crystal & symmetry & system & functional & work function [eV] \\
\hline
VW4Ge2Si & I4/mcm & (321) surface & GGA-PBEsol & 4.64 \\
orthorhombic Pt3Si & - & (031) surface & r²SCAN & 5.31 \\
CsBaSr2Ge4 & Pmmn, orthorhombic & (001) surface & r²SCAN & 1.08 \\
NiAlO2 & R-3m, rhombohedral & (11-20) surface, no spin & DFT-LDA & 4.35 \\
Sc2SiTe & R-3m, rhombohedral & (10-14) surface & r²SCAN & 4.26 \\
Li2PdSn & F-43m, cubic & (210) surface & r²SCAN & 3.70 \\
TaW2Co2NiB3 & P2_1/c, monoclinic & (010) surface, no spin & r²SCAN & 4.61 \\
Ti2TaC2N & P6_3/mmc, hexagonal & (10-10) surface & r²SCAN & 3.83 \\
HfIn & Cmcm, orthorhombic & (010) surface & r²SCAN & 4.63 \\
Hf3TaWSi3N & P-6c2 & (11-20) surface & r²SCAN & 4.45 \\
Ti4N5 & P-1, triclinic & (131) surface & r²SCAN & 3.80 \\
Ti3Pt & Pm-3n & (211) surface & r²SCAN & 3.69 \\
MgZrCo4 & F-43m & (110) surface & r²SCAN & 4.10 \\
YPbSnGe & Cmcm, orthorhombic & (010) surface & r²SCAN & 4.20 \\
Hf3BN & P2_1/m, monoclinic & (001) surface & r²SCAN & 3.82 \\
TaW2B3 & Cmcm, orthorhombic & (151) surface & r²SCAN & 4.27 \\
Zr2WRe3 & R-3m, rhombohedral & (01-15) surface & r²SCAN & 4.24 \\
Sm2FeRh5B2 & P4/mbm, tetragonal & (311) surface & r²SCAN & 3.49 \\
LaNiSb & P6_3/mmc, hexagonal & (10-13) surface, no spin & r²SCAN & 2.72 \\
IrPt3Si2 & Pmmm, orthorhombic & (102) surface & r²SCAN & 5.08 \\
CrB-type HfAl & Cmcm, orthorhombic & (130) surface & r²SCAN & 4.21 \\
TiFeCo2 & P4/mmm & (211) surface & r²SCAN & 4.08 \\
Sr3NTe & Pm-3m & (211) surface & GGA-PBEsol & 2.51 \\
ScTi6Ru7 & R-3, rhombohedral & (02-21) surface & r²SCAN & 3.93 \\